{"formula": "aqueous conversion of [Cu(C5H7O2)(H2O)4]⁺ (octahedral, doublet, ligand bound by 2 carbonyl O) to [Cu(C5H7O2)(H2O)2]⁺ (square planar, doublet, ligand bound by 2 carbonyl O)", "case": "balanced by liquid water; ligand, in any protonation state: acetylacetonate", "xc": "r2SCAN-D4/SMD//B3LYP-D4 with no outer waters", "remark": "not checked against measurements", "standard Gibbs energy change (ΔG°, 25 °C) [kJ mol⁻¹]": 4.4}
{"formula": "aqueous conversion of [CdF(OH)(H2O)3] (distorted trigonal bipyramidal, singlet) to [CdF(OH)(H2O)2] (tetrahedral, singlet)", "case": "balanced by liquid water", "xc": "ωB97M-V/SMD//B3LYP-D4 with no outer waters", "remark": "not checked against measurements; a structure keeps a stray imaginary mode", "standard Gibbs energy change (ΔG°, 25 °C) [kJ mol⁻¹]": 0.5}
{"formula": "aqueous conversion of [Ce(C6H5O2)(H2O)7]²⁺ (capped square antiprismatic, doublet, ligand bound by 1 phenolic O and 1 phenolic OH, protonated at coordinated phenolic O) to [Ce(C6H5O2)(H2O)6]²⁺ (square antiprismatic, doublet, ligand bound by 1 phenolic O and 1 phenolic OH, protonated at coordinated phenolic O)", "case": "balanced by liquid water; ligand, in any protonation state: catecholate", "xc": "LC-ωPBE-D3(BJ)/SMD//B3LYP-D4 with no outer waters", "remark": "not checked against measurements", "standard Gibbs energy change (ΔG°, 25 °C) [kJ mol⁻¹]": -10.7}
{"formula": "aqueous conversion of [Ti(C5HF6O2)(OH)3(H2O)] (distorted octahedral, singlet, ligand bound by 2 carbonyl O) to [TiO(C5HF6O2)(OH)(H2O)] (square pyramidal, singlet, ligand bound by 2 carbonyl O)", "case": "balanced by liquid water; ligand, in any protonation state: hexafluoroacetylacetonate", "xc": "r2SCAN-D4/SMD//B3LYP-D4 with no outer waters", "remark": "not checked against measurements", "standard Gibbs energy change (ΔG°, 25 °C) [kJ mol⁻¹]": 25.0}
{"formula": "aqueous conversion of [Mg(C6H4O2)(H2O)4] (octahedral, singlet, ligand bound by 2 phenolic O) to [Mg(C6H5O2)(OH)(H2O)3] (octahedral, singlet, ligand bound by 1 phenolic O and 1 phenolic OH, protonated at coordinated phenolic O)", "case": "balanced by liquid water; ligand, in any protonation state: catecholate", "xc": "PBE0-D3(BJ)/SMD//B3LYP-D4 with no outer waters", "remark": "not checked against measurements", "standard Gibbs energy change (ΔG°, 25 °C) [kJ mol⁻¹]": 26.0}
{"formula": "aqueous conversion of [MoO2(HPO4)(OH)(H2O)2]⁻ (distorted octahedral, singlet, ligand bound by 1 phosphoryl O, protonated at phosphoryl O) to [MoO2(HPO4)(OH)]⁻ (trigonal bipyramidal, singlet, ligand bound by 2 phosphoryl O, protonated at phosphoryl O)", "case": "balanced by liquid water; ligand, in any protonation state: phosphate", "xc": "r2SCAN-D4/SMD//B3LYP-D4 with no outer waters", "remark": "not checked against measurements", "standard Gibbs energy change (ΔG°, 25 °C) [kJ mol⁻¹]": -7.4}
{"formula": "the aqueous conversion of [Zn(NO3)(H2O)5]⁺ (octahedral, singlet, ligand bound by 1 O) to [Zn(NO3)(H2O)4]⁺ (trigonal bipyramidal, singlet, ligand bound by 1 O)", "case": "balanced by liquid water; ligand, in any protonation state: nitrate", "xc": "r2SCAN-D4/SMD//B3LYP-D4 with no outer waters", "remark": "not checked against measurements", "standard Gibbs energy change (ΔG°, 25 °C) [kJ mol⁻¹]": 13.0}
{"formula": "aqueous conversion of [Cu(NH3)(OH)(H2O)3]⁺ (square pyramidal, doublet) to [Cu(NH3)(OH)(H2O)2]⁺ (square planar, doublet)", "case": "balanced by liquid water", "xc": "LC-ωPBE-D3(BJ)/SMD//B3LYP-D4 with no outer waters", "remark": "not checked against measurements", "standard Gibbs energy change (ΔG°, 25 °C) [kJ mol⁻¹]": -2.0}